{"compound": "B3 beryllium telluride", "system": "under biaxial strain of +1% in the (111) plane", "method": "TM", "E_strained − E_unstrained [meV atom⁻¹]": 1.954, "mean biaxial stress (tension positive) [GPa]": 1.409}
{"compound": "Al2B", "space_group": "P-3m1", "method": "GGA-PBEsol", "remark": "without LO-TO splitting", "highest-frequency Γ mode without LO–TO splitting [1/cm]": 1037}